Calculated properties

## AlGaNP (#25), Si substitutional on N, Si doping level: 25%
PBE+D3(BJ) results
remark: doubtful: the average over energy may be far from the value at the Fermi level itself, and can even change the other way
density of states within about 0.4 eV of the Fermi energy: 0.169 states/eV per atom

## ScBSe₃ (#119), with -1.5% equibiaxial strain parallel to (001) in the ordered crystal's frame
GGA-PBE results
density of states within about 0.4 eV of the Fermi energy: 0.233 states/eV per atom

## Cd₂Mg₂SeTe₃ (#47), neutral Cd antisite on the Mg site, 32-atom host supercell
r²SCAN results
density of states within about 0.4 eV of the Fermi energy: 0.124 states/eV per atom

## Sn₂Si₅ (#160), neutral Si antisite on the Sn site (site 1 of 4), 42-atom host supercell
GGA-PBEsol results
density of states within about 0.4 eV of the Fermi energy: 0.077 states/eV per atom

## PdCo₂ (#164), Ni substitutional on Co, 1/18 substitution
LDA results
density of states within about 0.4 eV of the Fermi energy: 1.072 states/eV per atom
near-EF spin polarization: -46.34 %
net spin magnetization integrated over the cell: 31.1 Bohr magnetons
largest atomic spin magnetic moment: 1.683 Bohr magnetons

## Lu2AgTl (Fm-3m), Au substituting for Ag, 25% Au
GGA-PBEsol results
density of states within about 0.4 eV of the Fermi energy: 0.719 states/eV per atom

## TiCsF₃ (#221), neutral vacant Ti site, 40-atom host supercell
vdW-DF-cx results
remark: doubtful
density of states within about 0.4 eV of the Fermi energy: 0.512 states/eV per atom
near-EF spin polarization: 99.95 %

## GaBSb2 (R3m), neutral Sb-on-Ga antisite, 28-atom cell
r²SCAN results
remark: doubtful: the average over energy may be far from the value at the Fermi level itself, and can even change the other way
density of states within about 0.4 eV of the Fermi energy: 0.110 states/eV per atom

## ZrSc (#156), neutral Zr antisite on the Sc site (site 3 of 5), 40-atom host supercell
rSCAN results
density of states within about 0.4 eV of the Fermi energy: 1.248 states/eV per atom

## TaTiSi₄ (#22), neutral vacant Ti site, 36-atom host supercell
r²SCAN results
density of states within about 0.4 eV of the Fermi energy: 0.291 states/eV per atom

## Ir2ZnSi2 (P-3m1)
GGA-PBE results
density of states within about 0.4 eV of the Fermi energy: 0.306 states/eV per atom

## Nb2VC3 (Immm)
WC results
density of states within about 0.4 eV of the Fermi energy: 0.466 states/eV per atom

## Ru2CoNiAl4 (R-3m), neutral Ni vacancy, 32-atom cell
AM05 results
density of states within about 0.4 eV of the Fermi energy: 0.338 states/eV per atom

## β-tin-type InSb, Sn substitutional on Sb, doped with 12.5% tin and biaxially strained by -0.8% in the (001) plane
GGA-PBE results
density of states within about 0.4 eV of the Fermi energy: 0.390 states/eV per atom

## BiMgLi₂ (#123), Pb substitutional on Bi, 1/8 substitution
r2SCAN+rVV10 results
remark: doubtful
density of states within about 0.4 eV of the Fermi energy: 0.257 states/eV per atom

## Ga₃Ti₂Hf₃ (#193), neutral vacant Ti site, 32-atom host supercell
GGA-PBEsol results
density of states within about 0.4 eV of the Fermi energy: 0.934 states/eV per atom